Simulation summary

crystal, space group, theory, real dielectric function ε_1(633 nm), imaginary dielectric function ε_2(633 nm)
tetragonal ZnSn₄, I4/mmm, DFT (r2SCAN), -32, 11
Y2Pd7Al12, P-6, DFT (r2SCAN), -2.1, 19
rhombohedral La₂RhIr₃, R-3m, DFT (r2SCAN), -13, 27
tetragonal La₂MgAs₂, P4/mbm, r2SCAN+rVV10, 8.3, 18
Nb3MoIr4, Pmmm, DFT (r2SCAN), 11, 26
trigonal Hf₂ZrC₃, P-3m1, DFT (r2SCAN), 3.1, 15
cubic KNpB₁₂, Fm-3m, DFT (r2SCAN), 9.7, 3.6
SrLaAg2Ge2, P-3m1, DFT (r2SCAN), 0.31, 16
hexagonal TaCoAs, P-62m, DFT (r2SCAN), 6.6, 21
trigonal Li₃HoSb₂, P-3m1, DFT (r2SCAN), 13, 16
rhombohedral Sc₄Ag₂InGa, R-3m, DFT (r2SCAN), 1.7, 16
cubic Mg₂PtCu, Fm-3m, DFT (r2SCAN), -12, 8.3
orthorhombic RbK₂Te₃, Cmcm, r2SCAN+rVV10, 0.56, 0.28
trigonal Eu₃Cu₂Zn₂P₄, P-3m1, DFT (r2SCAN), 16, 5.2
rhombohedral BaRhPt₂Ga₄, R-3m, DFT (r2SCAN), -2.6, 15
Cm2SiAt2, P-3m1, r2SCAN+rVV10, 6.6, 3.6
monoclinic Ca₂YScTe₄, P2/m, r2SCAN+rVV10, 2.7, 2.0
tetragonal Sr₃MgZn₂, P4/mmm, DFT (r2SCAN), -7.7, 9.9
Ba3Pt8In, R3m, DFT (r2SCAN), 4.4, 27
hexagonal BaNiAl₉, P6₃/mmc, DFT (r2SCAN), -8.6, 35
tetragonal CaSc₂In₃, P4/mmm, DFT (r2SCAN), 0.72, 23
Mg5PdPt6, Immm, DFT (r2SCAN), -6.8, 18
tetragonal TiNi₅Si, P4/mmm, DFT (r2SCAN), 0.18, 42
hexagonal SrCu₃Ag₂, P6/mmm, DFT (r2SCAN), -10, 6.8
monoclinic TiAsSe₄, C2/m, r2SCAN+rVV10, 6.4, 9.6
rhombohedral Ti₂PS₂, R-3m, r2SCAN+rVV10, 4.6, 10
orthorhombic La₂Pt₄Ga₅, Fmmm, DFT (r2SCAN), 1.6, 16
orthorhombic Zr₂TiNiIr₂Al₃, Amm2, DFT (r2SCAN), 3.2, 24
cubic Sr₇Cu₄₄As₂₃, Fm-3m, DFT (r2SCAN), 9.6, 13
Co5Pt4, I4/mmm, DFT (r2SCAN), -12, 26
orthorhombic La₃SbTe₂, Immm, r2SCAN+rVV10, 5.9, 4.3
orthorhombic Mg₅Pt₆Ag, Immm, DFT (r2SCAN), -6.7, 18